the gas-phase ligand exchange WCl6 + AlH(CH3)2 → WHCl5 + Al(CH3)2Cl
functional: ωB97X-D3(BJ)
singlet TS entropy relative to isolated reactants (T = 298 K, p = 1 bar): -152.8 J/(mol K)
zero-point vibrational energy contribution to the enthalpy of activation from separated reactants along the singlet path: 5.4 kJ/mol

gas-phase abstraction Pt(MeCp)(CH3)3 + H → Pt(cyclo[C(CH2)CHCHCHCH])(CH3)3 + H2
functional: ωB97X-D3(BJ)
doublet TS entropy relative to isolated reactants (T = 298 K, p = 1 bar): -95.9 J/(mol K)
ΔZPVE from the separated reactants to the doublet TS: -6.1 kJ/mol

reaction BBr3(g) + Si2H6(g) → BBr2SiH3(g) + SiH3Br(g)
functional: ωB97X-D3(BJ)
singlet TS entropy relative to isolated reactants (T = 298 K, p = 1 bar): -174.0 J/(mol K)
zero-point vibrational energy contribution to the enthalpy of activation from separated reactants along the singlet path: 9.6 kJ/mol

gas-phase reaction SiCl3(CH2CH2CH3) + B(OH)(OSiH3)2 → SiCl2(CH2CH2CH3)(OB(OSiH3)2) + HCl, second reactant: a molecular model of boron's hydroxyl; surface modeled: silica
functional: ωB97X-D3(BJ)
singlet TS entropy relative to isolated reactants (T = 298 K, p = 1 bar): -195.9 J/(mol K)
zero-point vibrational energy contribution to the enthalpy of activation from separated reactants along the singlet path: -1.1 kJ/mol

the gas-phase addition Mo((CH3)3CN)2(N(CH3)2)2 + NH3 → Mo((CH3)3CNH)((CH3)3CN)(N(CH3)2)2(NH2)
functional: ωB97X-D3(BJ)
singlet TS entropy relative to isolated reactants (T = 298 K, p = 1 bar): -188.7 J/(mol K)
zero-point vibrational energy contribution to the enthalpy of activation from separated reactants along the singlet path: 1.3 kJ/mol

gas-phase reaction Si(CH3)2(N(CH3)2)2 + Si(OH)(OSiH3)3 → Si(OH)(CH3)2(N(CH3)2) + Si(OSiH3)3(N(CH3)2), second reactant: a molecular model of a lone silanol; surface modeled: silica
functional: ωB97X-D3(BJ)
singlet TS entropy relative to isolated reactants (T = 298 K, p = 1 bar): -284.9 J/(mol K)
zero-point vibrational energy contribution to the enthalpy of activation from separated reactants along the singlet path: 16.5 kJ/mol

gas-phase reaction RuCp2 + Si(OH)(NH2)3 → Ru(OSi(NH2)3)Cp + CpH, second reactant: a molecular model of a silanol on nitride; surface modeled: silicon nitride
functional: ωB97X-D3(BJ)
remark: another of the model's groups binds in the highest saddle, which may lie too low
singlet TS entropy relative to isolated reactants (T = 298 K, p = 1 bar): -179.4 J/(mol K)
zero-point vibrational energy contribution to the enthalpy of activation from separated reactants along the singlet path: -8.9 kJ/mol

gas-phase oxidative addition Ru(acac)2(CO) + NH3 → RuH(acac)2(NH2)(CO), acac: acetylacetonate
functional: ωB97X-D3(BJ)
singlet TS entropy relative to isolated reactants (T = 298 K, p = 1 bar): -142.3 J/(mol K)
zero-point vibrational energy contribution to the enthalpy of activation from separated reactants along the singlet path: -2.7 kJ/mol

homogeneous gas-phase ligand metathesis ZrCl4 + SiH3N(CH3)2 → Zr(N(CH3)2)Cl3 + SiH3Cl
functional: ωB97X-D3(BJ)
singlet TS entropy relative to isolated reactants (T = 298 K, p = 1 bar): -183.6 J/(mol K)
zero-point vibrational energy contribution to the enthalpy of activation from separated reactants along the singlet path: 5.4 kJ/mol

gas-phase reaction HfCp2Cl2 + cyclo[NHSiH2NHSiH2] → Hf(NHSiH2NHSiH2(cyclo[CHCHCHCHCH]))CpCl2, second reactant: a molecular model of a silazane ring of two Si; surface modeled: silicon nitride
functional: ωB97X-D3(BJ)
remark: a structure keeps a stray imaginary mode
singlet TS entropy relative to isolated reactants (T = 298 K, p = 1 bar): -196.1 J/(mol K)
zero-point vibrational energy contribution to the enthalpy of activation from separated reactants along the singlet path: 5.1 kJ/mol

gas-phase reaction Hf(CH3)2Cp2 + SiH(NH2)3 → HfH(CH3)Cp2 + Si(CH3)(NH2)3, second reactant: a molecular model of a hydride on nitride; surface modeled: silicon nitride
functional: ωB97X-D3(BJ)
singlet TS entropy relative to isolated reactants (T = 298 K, p = 1 bar): -215.9 J/(mol K)
zero-point vibrational energy contribution to the enthalpy of activation from separated reactants along the singlet path: 13.1 kJ/mol

gas-phase reaction Hf(N(CH3)2)3Cp + HOSiH2OSiH2OH → Hf(OSiH2OSiH2OH)(N(CH3)2)3 + CpH, path: proton relay through the neighboring OH; second reactant: a molecular model of a pair of neighbouring silanols; surface modeled: silica
functional: ωB97X-D3(BJ)
singlet TS entropy relative to isolated reactants (T = 298 K, p = 1 bar): -235.3 J/(mol K)
zero-point vibrational energy contribution to the enthalpy of activation from separated reactants along the singlet path: -9.3 kJ/mol